DFT results

the product complex for the gas-phase ligand-exchange reaction PtF6 + In(CH3)3 → Pt(CH3)F5 + In(CH3)2F (triplet) was studied in ωB97X-D3(BJ), where its excess of spin-up over spin-down electrons on the first reactant's atoms equals 0.20.